Simulation summary

an adlayer of NO on Mo/Si-terminated tetragonal MoSi2(110), 1.25 nm² cell by RPBE//rev-vdW-DF2 (remark: not checked against measurements; at best metastable in rev-vdW-DF2) → average E_ads at 0.8 adsorbates/nm², negative for exothermic adsorption -2.31 eV, average E_ads at 6.4 adsorbates/nm², negative for exothermic adsorption -2.00 eV